compound; space group; system; functional; remark; Seebeck coefficient at 300 K (doping 1e+18 per cm³) [μV/K]; Seebeck coefficient at 300 K (doping 1e+19 per cm³) [μV/K]; Seebeck coefficient at 300 K (doping 1e+20 per cm³) [μV/K]; Seebeck coefficient at 300 K (doping 1e+21 per cm³) [μV/K]
Sr2MgMoO6; I4/m; electrons; HSE06 + spin-orbit coupling; -; -629; -432; -242; -98
hexagonal BLa3O9Te; P63, #173; holes in the valence band; r2SCAN + spin-orbit coupling; The holes are so heavy that they may hop rather than move in bands, which the calculation assumes; 776; 578; 380; 188